DFT results

Within GLLB-SC, cubic BaZrO3 in Pm-3m (-3% biaxial strain in the (110) plane, other dimensions held) is found to have a conduction-band effective mass of 0.54 m₀. Within HSE06+D3, CO₂-III in Cmce, #64 (external pressure of 2 GPa) is found to have a theoretical minimum direct band gap of 9.145 eV and a reciprocal of the direction-averaged inverse hole effective mass of 2.411 m₀. Within HSE06+D3, MgTe in F-43m is found to have a theoretical minimum direct band gap of 3.342 eV and a ΔE relative to P-3m1 of -71.55 meV atom⁻¹. In the lab, it shows a band gap of 3.4 eV (zincblende, direct, low temperature). Nb₃Ru₅Ir₄ in Pmmm, #47 was studied in LDA, where its theoretical E_g equals 0.00 eV. Within MS1, Zr₃Pd₄In₂ in P-3m1, #164 (external pressure of 3 GPa) is found to have an electronic density of states near the Fermi level (within about 0.2 eV) of 0.506 states/eV per atom. Within r²SCAN, CoRhCl₆ in R-3, #148 is found to have a volumetric mass density of 3.833 g/cm3, an average nearest-neighbour interatomic distance of 2.346 Å, an a-axis lattice constant of 5.944 Å, a c-axis lattice parameter of 15.91 Å and an average distance from the Cl site to its 2 nearest neighbors of 2.366 Å. Within PBEsol, BaCaHf2O6 in Fm-3m is found to have an E_form of -3.39 eV per atom. Within r²SCAN, NbB2 in P6/mmm (on the lattice of WB2) is found to have an elastic modulus C13 of 279.8 GPa, an elastic modulus C33 of 436.6 GPa, an elastic modulus C44 of 267.6 GPa, a ν (Hill average) of 0.240, a polycrystalline P-wave velocity of 9.586 km/s and a polycrystalline transverse sound velocity of 5.607 km/s.